DFT results

rutile TiO2, (110) film strained 25% of the way to the lattice of MoO2, space group Imma, the ideal rutile cell's axes a ≤ b, single domain at 0 K and fixed strain | PBEsol (remark: the same calculation in r2SCAN+rVV10 missed its lab check; undoped rutile TiO2 comes out much too soft) | large-signal ε_r (E ⊥ film plane, ±1 MV/cm): 155 | induced polarization along the film normal at E = 1 MV/cm: 13.62 μC/cm² | electrostatic energy density stored at 1 MV/cm along the film normal: 6.18 J/cm³
nitrided SiO₂/4H-SiC(11-20), C dangling bond (backed by three Si) (charge 0; spin moment 1 μB; 0.8 Å into the 4H-SiC from the interface; nearest its centre are C at 0.0 Å, Si at 1.8 Å and Si at 1.8 Å) in a stack | PBEsol on HSE06 geometries (remark: atoms' shifts narrowly missed their lab check; one small model of the interface) | initial-state C 1s XPS shift produced by the defect at a single atomic site 0.0 Å from its center: 0.43 eV | mean initial-state Si 2p core-electron binding energy shift (ΔCEBE) induced by the defect on 3 atoms lying 1.8 Å from its centre: -0.06 eV | initial-state O 1s XPS shift produced by the defect at a single atomic site 2.8 Å from its center: -0.02 eV | mean initial-state C 1s core-electron binding energy shift (ΔCEBE) induced by the defect on 3 atoms lying 2.9 Å from its centre: 0.07 eV | initial-state O 1s XPS shift produced by the defect at a single atomic site 2.9 Å from its center: -0.03 eV | initial-state N 1s XPS shift produced by the defect at a single atomic site 3.0 Å from its center: -0.01 eV
clean Si(001)-2×1, strained by −1.5% in its plane, reaction PH3(g) → PH2* + H* (dissociative adsorption) at the two atoms of one dimer (bare Si and bare Si), 2.29 nm² cell | transition-state theory on HSE06-D3(BJ)//r2SCAN+rVV10 (remark: r2SCAN+rVV10 missed its lab check on barriers) | log10 of the number of barrier crossings per second per free site from the gas at 1 Torr, 1000 °C: 4.7 | log10 k_ads→TS (k in s⁻¹) at 400 °C: 6.8 | log10 k_ads→TS (k in s⁻¹) at 600 °C: 8.2 | log10 k_ads→TS (k in s⁻¹) at 800 °C: 9.0 | log10 k_ads→TS (k in s⁻¹) at 1000 °C: 9.6
the reaction Al(N(CH3)2)2(EtCp)* → Al(N(CH3)2)(EtCp)* + N(CH3)2* on Al/Ir-terminated IrAl(110) | harmonic transition-state theory on RPBE//rev-vdW-DF2 | log10 k_f(200 °C) in s⁻¹: 2.2 | log10 k_f(300 °C) in s⁻¹: 4.2 | log10 k_f(400 °C) in s⁻¹: 5.5 | log10 k_b (s⁻¹ per site, unit coverages) at 300 °C: 1.3 | log10 of the reactive sticking coefficient at 300 °C: -9.0
Al(C2H5)F adsorbed on Al/Co-terminated CoAl(110) | rev-vdW-DF2 | total net Bader charge summed over the adsorbate atoms: 0.24 e | change in work function due to adsorption of one adsorbate per 0.91 nm²: -0.11 eV | highest harmonic vibrational frequency of the adsorbate: 2973 cm^-1
a-Ga-Zn-O (Ga:Zn = 2:1) containing an H_i defect, 168-atom cell, configuration 1, Fermi energy at the conduction band edge, ½H₂ reference | HSE06 (relaxed in HSE06) (remark: a learned potential made the glass; the activation energy is too high, to judge by measurements) | ΔE_f(min) + ΔE_m(long-range) for charge state +1: 1.18 eV
Mo/TiN/Mo via interface, bcc (110) on both sides, with ≈10 Å of melt-quenched TiN, lowest-energy of 3 small samples, layers listed bottom to top, close-packed rows parallel | LDA + Landauer transport (remark: the same calculation in r2SCAN missed its lab check on sharp joins of pure metals; a learned potential made the glass; the film has reacted with the leads; its magnetic state is unsure) | spin-up specific resistance: 7.46 fΩ m² | spin-down RA product: 7.46 fΩ m²
β-Si₃N₄(0001) surface with 6.0 NH₂ and 6.0 NH groups per nm², Cl atom (in AlCl2; bonded to Al; accepting an H bond from N; one of 2 alike) of the adsorbed product of the step N-H* + AlCl3 → N-AlCl2* + HCl, adsorbed at an areal density of 0.67/nm² | PBEsol ΔSCF on r2SCAN+rVV10 geometries (remark: its lab check passed, but had no case like this; the product may have lower forms) | chlorine 2p3/2 ionisation energy referred to the adsorbate-free surface's vacuum level after calibration against a single measured line: 202.72 eV